Task: estimate the PET-MAD (a learned potential) result for the Σ7(123) Ir bicrystal interface.
Answer: grain boundary energy per unit area 1.42 J m-2 and excess volume per unit area 0.294 Å